Calculated properties

Task: estimate the r2SCAN+rVV10 result for h-BN-like Al0.67Sc0.33N with 18.8% Hf and 6.25% compensating vacancies on the cation sublattice, constrained to be planar (fully relaxed Al20Sc16Hf9N48 supercell, one special quasi-random structure) (remark: not checked against measurements).
Answer: lattice parameter a 3.528 Å and c-axis length 4.395 Å

Q: What does HSE06 give for Pca2_1 Hf0.5Zr0.5O2:Mg with 3.12% Mg on the cation sublattice and 1.56% compensating plus 3.12% uncompensated V_O on the O sublattice (fully relaxed Zr16Hf15MgO61 supercell, one special quasi-random structure) (remark: not checked against measurements)?
A: The lattice parameter a is 5.230 Å, the unit-cell parameter b is 5.042 Å and the c-axis length is 5.072 Å.

Q: What does r2SCAN give for wurtzite AlN with Zn on 8.33% of the cation sites and Zr on 8.33% of the cation sites ((0001) film at -1% biaxial strain, one quasi-random Al40Zn4Zr4N48 cell) (remark: not checked against measurements)?
A: The lattice parameter a is 3.137 Å and the c-axis length is 5.055 Å.

Q: What does r2SCAN+rVV10 give for wurtzite-structure ZnO containing 25 at.% sodium and 25 at.% gallium relative to total cations (fully relaxed Zn24Na12Ga12O48 supercell, one special quasi-random structure) (remark: not checked against measurements)?
A: The lattice parameter a is 3.299 Å and the c-axis length is 5.230 Å.

Task: estimate the r2SCAN+rVV10 result for rock salt Al0.67Sc0.33N with Ti on 6.25% of the cation sites and compensating vacancies on 2.08% of the cation sites (stress-free, one quasi-random Al28Sc16Ti3N48 cell) (remark: not checked against measurements).
Answer: lattice parameter a 4.227 Å

Q: What does r2SCAN give for layer-ordered wurtzite AlN with Sc on 25% of cation sites, all in every second (0001) cation layer (Al36Sc12N48 cell at its equilibrium lattice parameters)?
A: The lattice parameter a is 3.216 Å and the c-axis length is 5.056 Å.

Task: estimate the r2SCAN result for the rhodium telluride Rh3Te8 (space group No. 148) (remark: without dispersion, so weakly bound layers or chains may lie too far apart).
Answer: hexagonal lattice constant a 9.264 Å and cell dimension c referred to hexagonal axes 11.114 Å

Q: What does PBEsol give for zinc blende Al0.83Sc0.17N with In on 12.5% of the cation sites (stress-free, one quasi-random Al34Sc8In6N48 cell) (remark: not checked against measurements)?
A: The lattice parameter a is 4.527 Å.

Q: What does LDA give for perovskite GdScO3 ((001) film at -1% biaxial strain, space group P21/m, pseudocubic axes a ≤ b) (remark: not checked against measurements)?
A: The lattice parameter a is 3.865 Å, the b lattice parameter is 3.865 Å, the cell length c is 3.944 Å, the unit-cell volume per formula unit (V/Z) is 58.83 Å3, the ⟨B–X–B⟩ angle (B = octahedral cation, X = bridging anion) is 141.2 deg and the largest deviation of α, β or γ from 90° is 3.0 deg.

Q: What does r2SCAN+rVV10 give for wurtzite Zn0.833Mg0.167O, 180° domain wall, (11-20) wall plane (armchair IDB, one randomly generated alloy supercell, N = 240 sites)?
A: The single-domain lattice parameter a is 3.232 Å and the single-domain lattice parameter c is 5.178 Å.

Q: What does LDA give for Sn-alloyed CaTiO3 perovskite with 6 Sn on the Ti sublattice per 8 formula units (single stress-free SQS cell, P21, axes apc ≤ bpc ≤ cpc) (remark: not checked against measurements)?
A: The lattice parameter a is 3.870 Å, the b lattice parameter is 3.881 Å, the cell length c is 3.883 Å, the unit-cell volume per formula unit (V/Z) is 58.28 Å3, the ⟨B–X–B⟩ angle (B = octahedral cation, X = bridging anion) is 146.6 deg and the largest deviation of α, β or γ from 90° is 1.9 deg.

Task: estimate the PBEsol result for anatase TiO2 with 1 Y for Ti and 1 P for Ti in 8 formula units (lowest arrangement found, stress-free, space group Cm, the ideal anatase cell's axes a ≤ b) (remark: not checked against measurements; the anatase cell is partly reconstructed).
Answer: lattice parameter a 3.525 Å, b lattice parameter 3.766 Å, cell length c 10.387 Å, unit-cell volume per formula unit (V/Z) 34.18 Å3 and largest deviation of α, β or γ from 90° 7.5 deg